crystal & space group & theory & result \\
\hline
CaMnB4 & Cmmm & r²SCAN & 3d orbital population per Mn atom (occupied states) 5.6; centre of gravity of the occupied Mn 3d states with respect to the Fermi energy -3.07 eV; 2p orbital population per B atom (occupied states) 2.7; centre of gravity of the occupied B 2p states with respect to the Fermi energy -4.25 eV \\
Fe2TaZr & P4/mmm & r²SCAN & 4d orbital population per Zr atom (occupied states) 3.2; centre of gravity of the occupied Zr 4d states with respect to the Fermi energy -2.29 eV; 5d orbital population per Ta atom (occupied states) 4.1; centre of gravity of the occupied Ta 5d states with respect to the Fermi energy -2.77 eV; 3d orbital population per Fe atom (occupied states) 6.9; centre of gravity of the occupied Fe 3d states with respect to the Fermi energy -1.98 eV \\
Hg4TeS3 & Pmn21 & r²SCAN+rVV10 & 5d orbital population per Hg atom (occupied states) 10; centre of gravity of the occupied Hg 5d states with respect to the Fermi energy -6.71 eV; 5s orbital population per Te atom (occupied states) 1.9; centre of gravity of the occupied Te 5s states with respect to the Fermi energy -11.10 eV; 5p orbital population per Te atom (occupied states) 4.9; centre of gravity of the occupied Te 5p states with respect to the Fermi energy -2.16 eV \\
RuIrGe2 & Pmc21 & r²SCAN & 4p orbital population per Ge atom (occupied states) 2.6; centre of gravity of the occupied Ge 4p states with respect to the Fermi energy -4.25 eV \\
bismoclite (BiOCl) & - & r²SCAN+rVV10 & 3p orbital population per Cl atom (occupied states) 5.5; Cl 3p-band center vs. VBM (occupied states) -1.52 eV \\
Cu2CeSe3 & P21/m & r²SCAN+rVV10 & 5d orbital population per Ce atom (occupied states) 2.3; 4f orbital population per Ce atom (occupied states) 1.1; Ce 4f-band center vs. VBM (occupied states) -1.22 eV; 3d orbital population per Cu atom (occupied states) 9.7; Cu 3d-band center vs. VBM (occupied states) -2.54 eV; 4p orbital population per Se atom (occupied states) 4.6 \\
Mg2Rh4GaSn & P4/mmm & r²SCAN & 4d orbital population per Rh atom (occupied states) 8.6; centre of gravity of the occupied Rh 4d states with respect to the Fermi energy -2.51 eV; 4s orbital population per Ga atom (occupied states) 1.2; centre of gravity of the occupied Ga 4s states with respect to the Fermi energy -7.32 eV; 4p orbital population per Ga atom (occupied states) 2.4; centre of gravity of the occupied Ga 4p states with respect to the Fermi energy -3.67 eV \\
Al3PtHf3Ge2 & P-62m & r²SCAN & 4s orbital population per Ge atom (occupied states) 1.2; centre of gravity of the occupied Ge 4s states with respect to the Fermi energy -9.96 eV; 4p orbital population per Ge atom (occupied states) 3.0; centre of gravity of the occupied Ge 4p states with respect to the Fermi energy -4.04 eV \\